According to HSE06 (relaxed in HSE06), an interstitial O2 molecule in amorphous InGaZnO4 (at a site beside a void where it rests at charge 0 as a triplet O2 molecule, with O bonded to no metal, and O bonded to no metal, Fermi level at the conduction band minimum, against O2 gas) (remark: a learned potential made the glass; not checked against measurements, and a related check on crystals missed; without dispersion; one site in one model; includes a lasting rearrangement of the glass) has a defect formation energy, q = 0 of 1.21 eV. According to r²SCAN, an interstitial Mo atom in baddeleyite-type hafnia (remark: the spin is unsure; a lower state may be missing) has a number of unpaired electrons in the +6 charge state of 0.0, a number of unpaired electrons in the +5 charge state of 1, a number of unpaired electrons in the +3 charge state of 1, a number of unpaired electrons in the +2 charge state of 2, a number of unpaired electrons in the +1 charge state of 1 and a number of unpaired electrons in the 0 charge state of 0.0. According to PBE0-D3(BJ)/SMD//B3LYP-D4, Si-O bond breaking by H₂PO₄⁻(aq) in SiO₂ modeled as a SiF₃-OSiH₃ cluster (3 further explicit waters, etchant at 1 mol/L, associative path) (remark: this method missed its lab check; no saddle was found, so a constrained structure stands in for it) has a ΔG_TS1 relative to the sum of the isolated reactants (Si–O bond making, T = 25 °C) of 25.8 kJ/mol. At the HSE06-D3(BJ)//r²SCAN+rVV10 level, the reaction Hf(acac)2* + 2 F* → Hf vacancy + HfF2(acac)2(g) at a top Hf atom (originally bonded to already come out onto the surface, 6.3 Å from its site, and has 6 F) on surface-fluorinated monoclinic HfO₂(1̄11) (F coverage: 18.3 atoms/nm²) (in a rebuilt form of the surface, 1.31 nm² cell) (remark: not checked against measurements; the surface has many rebuilt forms, and lower ones may exist; the surface is metastable, as it has a lower form) shows a desorption energy (E_des) of the etch product of 3.98 eV.